Fe2BP3O12 in P63/m was studied in DFT-LDA (remark: in its own antiferromagnetic order), where its magnetization M equals 0.00 μB per atom.